We ran vdW-DF2 on In₄N₂PAs (I-4) ((001) biaxial strain, ε = +3%) and found that its lowest ω_opt(Γ) (< 0 if imaginary) is 68.79 cm⁻¹.
We ran HSE on AgAuCuTaTe4 (P222) and found that its lowest ω_opt(Γ) (< 0 if imaginary) is 38.90 cm⁻¹.
We ran r²SCAN on AgAuAl2O4 (P-6m2) (at 5 GPa) and found that its lowest ω_opt(Γ) (< 0 if imaginary) is 54.16 cm⁻¹, its directionally averaged lattice thermal conductivity κL at 300 K is 46.78 W/mK, its κph(300 K) perpendicular to the c axis is 53.80 W/mK, its lattice thermal conductivity in the c direction at 300 K is 32.73 W/mK and its direction-averaged lattice contribution to the thermal conductivity at 300 K with every element isotopically pure is 47.11 W/mK.
When TiNH (F-43m) (+4.5% shear strain between [001] and [110]) is calculated with HSE03, the lowest ω_opt(Γ) (< 0 if imaginary) is 212.9 cm⁻¹.